Computed values

- amorphous indium gallium oxide with an atomic In:Ga ratio of 1:5, Ga atom (bonded to 4 O; 3.22 Å from the defect) at an O vacancy (charge +2; the missing O was bonded to 3 Ga; nearest metals Ga at 2.2 Å, Ga at 2.6 Å, Ga at 2.9 Å, Ga at 3.1 Å and Ga at 3.1 Å): r²SCAN (remark: not checked against measurements; a learned potential made the glass; without the cell's charged background, about 0.2 eV higher per unit of positive charge; with the core hole its sign may differ) initial-state Ga 1s core-level binding energy shift relative to the Ga average in the defect-free film 0.26 eV, initial-state Ga 1s core-level binding energy shift relative to the same atom in the defect-free structure 0.02 eV
- amorphous gallium zinc oxide with an atomic Ga:Zn ratio of 5:1, Ga atom (bonded to 4 O; to 5 O without the defect; 1.69 Å from the defect) at an O vacancy with one H 4.0 Å away (charge +1; as H on metal; the missing O was bonded to 3 Ga; the metals nearest to the vacant site are Ga at 1.7 Å, Ga at 2.1 Å, Ga at 2.4 Å, Ga at 3.0 Å and Ga at 3.4 Å): r²SCAN (remark: not checked against measurements; a learned potential made the glass; includes a lasting rearrangement of the glass; without the cell's charged background, about 0.2 eV higher per unit of positive charge; with the core hole its sign may differ) initial-state Ga 1s core-level binding energy shift relative to the Ga average in the defect-free film 0.84 eV, initial-state Ga 1s core-level binding energy shift relative to the same atom in the defect-free structure 0.97 eV
- amorphous indium gallium oxide with an atomic In:Ga ratio of 1:1, Ga atom (bonded to 4 O; 3.04 Å from the defect) at an O vacancy holding one H (charge -1; as H on metal; the missing O was bonded to 1 In and 3 Ga; nearest metals In at 1.5 Å, Ga at 1.7 Å, Ga at 2.1 Å, Ga at 2.7 Å and Ga at 3.0 Å): r²SCAN (remark: not checked against measurements; a learned potential made the glass; metals trap two of the electrons, and in HSE06 such forms are almost never as stable as charge +1; includes a lasting rearrangement of the glass; without the cell's charged background, about 0.2 eV higher per unit of positive charge; with the core hole its sign may differ) initial-state Ga 1s core-level binding energy shift relative to the Ga average in the defect-free film 0.10 eV, initial-state Ga 1s core-level binding energy shift relative to the same atom in the defect-free structure -0.07 eV
- amorphous phase of In-Ga-Zn-O with 3:2:1 cation stoichiometry, Ga atom (with a share of the trapped electrons; neighbours O at 1.88, 1.92, 1.93 and 2.19 Å; nearest metal In at 2.85 Å; 1.76 Å from the defect) at an O vacancy holding one H (charge -1; as H on metal; the missing O was bonded to 1 In, 1 Ga and 1 Zn; nearest metals In at 1.7 Å, Ga at 1.8 Å, Ga at 2.7 Å, Ga at 3.1 Å and In at 3.7 Å): r²SCAN (remark: not checked against measurements; a learned potential made the glass; metals trap two of the electrons, and in HSE06 such forms are almost never as stable as charge +1; includes a lasting rearrangement of the glass; without the cell's charged background, about 0.2 eV higher per unit of positive charge; with the core hole its sign may differ) initial-state Ga 1s core-level binding energy shift relative to the Ga average in the defect-free film 0.09 eV, initial-state Ga 1s core-level binding energy shift relative to the same atom in the defect-free structure 0.26 eV
- amorphous gallium zinc oxide with an atomic Ga:Zn ratio of 1:1, Ga atom (bonded to 4 O; to 5 O without the defect; 2.56 Å from the defect) at an O vacancy (charge +2; the missing O was bonded to 2 Ga and 2 Zn; nearest metals Ga at 2.2 Å, Zn at 2.4 Å, Zn at 2.5 Å, Ga at 2.6 Å and Ga at 3.2 Å): r²SCAN (remark: not checked against measurements; a learned potential made the glass; without the cell's charged background, about 0.2 eV higher per unit of positive charge; with the core hole its sign may differ) initial-state Ga 1s core-level binding energy shift relative to the Ga average in the defect-free film 0.40 eV, initial-state Ga 1s core-level binding energy shift relative to the same atom in the defect-free structure 0.33 eV
- amorphous indium gallium oxide with an atomic In:Ga ratio of 2:1, Ga atom (bonded to 4 O; 3.32 Å from the defect) at an O vacancy holding one H (charge +1; as H on metal; the missing O was bonded to 4 In; nearest metals In at 2.1 Å, In at 2.1 Å, In at 2.4 Å, In at 2.5 Å and Ga at 3.4 Å): r²SCAN (remark: not checked against measurements; a learned potential made the glass; without the cell's charged background, about 0.2 eV higher per unit of positive charge; with the core hole its sign may differ) initial-state Ga 1s core-level binding energy shift relative to the Ga average in the defect-free film -0.14 eV, initial-state Ga 1s core-level binding energy shift relative to the same atom in the defect-free structure 0.04 eV
- amorphous gallium zinc oxide with an atomic Ga:Zn ratio of 2:1, Ga atom (bonded to 5 O; 3.56 Å from the defect) at an O vacancy holding one H (charge -1; as H on metal; the missing O was bonded to 2 Ga and 1 Zn; nearest metals Ga at 1.4 Å, Zn at 1.8 Å, Ga at 2.2 Å, Ga at 3.1 Å and Ga at 3.2 Å): r²SCAN (remark: not checked against measurements; a learned potential made the glass; metals trap two of the electrons; without the cell's charged background, about 0.2 eV higher per unit of positive charge; with the core hole its sign may differ) initial-state Ga 1s core-level binding energy shift relative to the Ga average in the defect-free film 0.10 eV, initial-state Ga 1s core-level binding energy shift relative to the same atom in the defect-free structure 0.02 eV
- amorphous In-Ga-Zn oxide (In:Ga:Zn = 1:2:1), Ga atom (bonded to 4 O; 3.89 Å from the defect) at interstitial H (charge -1; as H on metal; nearest metals Ga at 1.6 Å, Zn at 2.1 Å, In at 2.8 Å, Zn at 3.0 Å and Zn at 3.2 Å): r²SCAN (remark: not checked against measurements; a learned potential made the glass; usually not the lowest form at this charge; without the cell's charged background, about 0.2 eV higher per unit of positive charge; with the core hole its sign may differ) initial-state Ga 1s core-level binding energy shift relative to the Ga average in the defect-free film -0.05 eV, initial-state Ga 1s core-level binding energy shift relative to the same atom in the defect-free structure -0.22 eV
- amorphous In-Ga-Zn oxide (In:Ga:Zn = 1:4:1), Ga atom (bonded to 4 O; to 5 O without the defect; 2.04 Å from the defect) at an O vacancy holding one H (charge +1; as H on metal; the missing O was bonded to 1 In and 2 Ga; nearest metals Ga at 2.0 Å, In at 2.1 Å, Ga at 2.2 Å, Ga at 3.1 Å and In at 3.6 Å): r²SCAN (remark: not checked against measurements; a learned potential made the glass; without the cell's charged background, about 0.2 eV higher per unit of positive charge; with the core hole its sign may differ) initial-state Ga 1s core-level binding energy shift relative to the Ga average in the defect-free film -0.35 eV, initial-state Ga 1s core-level binding energy shift relative to the same atom in the defect-free structure 0.16 eV
- amorphous gallium zinc oxide with an atomic Ga:Zn ratio of 1:2, Ga atom (neighbours O at 1.81, 1.84 and 1.94 Å; H at 1.58 Å; nearest metal Ga at 2.85 Å; 1.58 Å from the defect) at an O vacancy holding one H (charge -1; as H on metal; the missing O was bonded to 2 Ga and 1 Zn; nearest metals Zn at 1.8 Å, Ga at 1.9 Å, Ga at 2.1 Å, Zn at 2.7 Å and Ga at 3.4 Å): r²SCAN (remark: not checked against measurements; a learned potential made the glass; metals trap two of the electrons, and in HSE06 such forms are almost never as stable as charge +1; without the cell's charged background, about 0.2 eV higher per unit of positive charge; with the core hole its sign may differ) initial-state Ga 1s core-level binding energy shift relative to the Ga average in the defect-free film 0.09 eV, initial-state Ga 1s core-level binding energy shift relative to the same atom in the defect-free structure -0.11 eV
- amorphous gallium zinc oxide with an atomic Ga:Zn ratio of 1:5, Ga atom (bonded to 4 O; 3.45 Å from the defect) at interstitial H (charge -1; as a hydroxyl; nearest metals Zn at 2.2 Å, Zn at 2.3 Å, Zn at 2.3 Å, Zn at 2.4 Å and Zn at 2.5 Å): r²SCAN (remark: not checked against measurements; a learned potential made the glass; it may ionize in a larger cell; metals trap two of the electrons, and in HSE06 such forms are almost never as stable as charge +1; without the cell's charged background, about 0.2 eV higher per unit of positive charge; with the core hole its sign may differ) initial-state Ga 1s core-level binding energy shift relative to the Ga average in the defect-free film -0.23 eV, initial-state Ga 1s core-level binding energy shift relative to the same atom in the defect-free structure -0.12 eV
- amorphous Ga2O3, Ga atom (bonded to 4 O; 3.88 Å from the defect) at interstitial H (charge -1; as a hydroxyl; nearest metals Ga at 2.4 Å, Ga at 2.5 Å, Ga at 2.7 Å, Ga at 2.9 Å and Ga at 3.2 Å): r²SCAN (remark: not checked against measurements; a learned potential made the glass; metals trap two of the electrons; includes a lasting rearrangement of the glass; without the cell's charged background, about 0.2 eV higher per unit of positive charge; with the core hole its sign may differ) initial-state Ga 1s core-level binding energy shift relative to the Ga average in the defect-free film 0.41 eV, initial-state Ga 1s core-level binding energy shift relative to the same atom in the defect-free structure -0.01 eV
- amorphous phase of In-Ga-Zn-O with 3:1:1 cation stoichiometry, Ga atom (bonded to 5 O; 3.92 Å from the defect) at interstitial H (charge -1; as H on metal; nearest metals In at 1.8 Å, In at 2.0 Å, Ga at 3.2 Å, Zn at 3.3 Å and Ga at 3.5 Å): r²SCAN (remark: not checked against measurements; a learned potential made the glass; usually not the lowest form at this charge; without the cell's charged background, about 0.2 eV higher per unit of positive charge; with the core hole its sign may differ) initial-state Ga 1s core-level binding energy shift relative to the Ga average in the defect-free film -0.22 eV, initial-state Ga 1s core-level binding energy shift relative to the same atom in the defect-free structure 0.04 eV
- amorphous indium gallium oxide with an atomic In:Ga ratio of 1:2, Ga atom (bonded to 5 O and 1 H; to 5 O without the defect; 2.10 Å from the defect) at an O vacancy with two H 3.5 and 4.1 Å away (charge 0; as two H on metals; the missing O was bonded to 1 In and 2 Ga; the metals nearest to the vacant site are Ga at 2.0 Å, In at 2.0 Å, Ga at 2.3 Å, In at 3.0 Å and In at 3.5 Å): r²SCAN (remark: not checked against measurements; a learned potential made the glass; with the core hole its sign may differ) initial-state Ga 1s core-level binding energy shift relative to the Ga average in the defect-free film 0.26 eV, initial-state Ga 1s core-level binding energy shift relative to the same atom in the defect-free structure 0.03 eV
- amorphous In-Ga-Zn oxide (In:Ga:Zn = 5:1:3), Ga atom (bonded to 4 O; 3.37 Å from the defect) at an O vacancy holding one H (charge +1; as H on metal; the missing O was bonded to 3 In and 1 Zn; nearest metals Zn at 1.9 Å, In at 2.1 Å, In at 2.2 Å, In at 2.8 Å and Zn at 3.0 Å): r²SCAN (remark: not checked against measurements; a learned potential made the glass; without the cell's charged background, about 0.2 eV higher per unit of positive charge; with the core hole its sign may differ) initial-state Ga 1s core-level binding energy shift relative to the Ga average in the defect-free film 0.31 eV, initial-state Ga 1s core-level binding energy shift relative to the same atom in the defect-free structure 0.00 eV
- amorphous InGaZnO4 quenched at 270 K/ps, Ga atom (bonded to 4 O; 3.55 Å from the defect) at an O vacancy with one H 2.1 Å away (charge -1; as H on metal; the missing O was bonded to 1 Ga and 3 Zn; the metals nearest to the vacant site are Ga at 1.7 Å, Zn at 1.8 Å, Zn at 2.0 Å, Zn at 2.6 Å and Zn at 2.7 Å): r²SCAN (remark: not checked against measurements; a learned potential made the glass; it may ionize in a larger cell; metals trap two of the electrons, and in HSE06 such forms are almost never as stable as charge +1; includes a lasting rearrangement of the glass; without the cell's charged background, about 0.2 eV higher per unit of positive charge; with the core hole its sign may differ) initial-state Ga 1s core-level binding energy shift relative to the Ga average in the defect-free film -0.06 eV, initial-state Ga 1s core-level binding energy shift relative to the same atom in the defect-free structure -0.04 eV